DFT results

Formula	System	Functional	Remark	Result
SiCH3* → CH3* + Si* on the Ni-terminated (100) surface of δ-Ni2Si (b < a < c setting) with 2.9 PF3/nm² preadsorbed	A = 1.05 nm²	optB88-vdW//rev-vdW-DF2	not checked against measurements	reaction energy with each species adsorbed separately 0.42 eV
perovskite (SrZrO3)_8 containing 1 substitutional Cd at Sr positions	at zero stress, in Pm	r²SCAN+rVV10	not checked against measurements	max. O displacement from ideal site 0.64 Å